DFT results

At the r²SCAN level, Y3IrC in #63 (remark: the magnetic order is undecided) shows a maximum local magnetic moment of 0.05 μB, a μ_0M of 0.03 T and a magnitude of the spin polarization at the Fermi level of 10 %. At the r²SCAN+U+rVV10 level, La2CuO4 in Cmce shows a maximum local magnetic moment of 0.60 μB, a μ_0M of 0.00 T and a min(E_non-FM) − E_FM of -185 meV per magnetic atom. Experiment gives La2CuO4 (Cmce) an ordered moment of 0.48 μB (for Cu). According to HSE, Ti2VO5 in #63 (remark: the magnetic order is undecided) has a maximum local magnetic moment of 1.80 μB and a μ_0M of 0.00 T. At the r²SCAN+U level, LiCo34BO36 in Pm (remark: the magnetic order is undecided) shows a maximum local magnetic moment of 2.46 μB, a μ_0M of 0.08 T and a min(E_non-FM) − E_FM of -52 meV per magnetic atom. At the r²SCAN level, Hf8Cu5Pb2 in #136 (remark: the magnetic order is undecided) shows a maximum local magnetic moment of 0.07 μB, a μ_0M of 0.04 T, a magnitude of the spin polarization at the Fermi level of 4 % and a min(E_non-FM) − E_FM of 0.0 meV per magnetic atom. According to r²SCAN, NiAl6TiO12 in #161 (remark: the magnetic order is undecided) has a maximum local magnetic moment of 1.62 μB, a μ_0M of 0.00 T and a min(E_non-FM) − E_FM of 0.0 meV per magnetic atom. According to r²SCAN, PbBiCrO4 in #84 has a maximum local magnetic moment of 2.42 μB, a μ_0M of 0.00 T and a min(E_non-FM) − E_FM of -5 meV per magnetic atom. According to r²SCAN, SrCaCoAlO5 in #19 has a maximum local magnetic moment of 2.72 μB and a μ_0M of 0.00 T. According to r²SCAN+U, Fe7CrW12O48 in R3 (remark: the magnetic order is undecided) has a maximum local magnetic moment of 4.06 μB, a μ_0M of 0.02 T and a min(E_non-FM) − E_FM of -7 meV per magnetic atom. At the r²SCAN+rVV10 level, Rb2NaRuBr6 in #87 (remark: the magnetic order is undecided) shows a maximum local magnetic moment of 0.78 μB, a μ_0M of 0.00 T and a min(E_non-FM) − E_FM of 0.0 meV per magnetic atom. At the r²SCAN+rVV10 level, Sr2Mn2OF6 in #227 shows a maximum local magnetic moment of 4.24 μB, a μ_0M of 0.00 T and a min(E_non-FM) − E_FM of -18 meV per magnetic atom. According to r²SCAN, Mn2GaO6 in P42/mnm has a maximum local magnetic moment of 2.27 μB, a μ_0M of 0.00 T, a magnitude of the spin polarization at the Fermi level of 0.00 % and a min(E_non-FM) − E_FM of -10 meV per magnetic atom.